Task: estimate the GLLB-SC result for orthorhombic Sc2InGaN4 (scandium indium gallium nitride) in Amm2, #38 (uniaxially strained by -2.4% along [100]).
Answer: calculated energy gap 2.73 eV

Task: estimate the MS2 result for orthorhombic intermetallic W2Mo in Cmmm, #65.
Answer: calculated energy gap 0.00 eV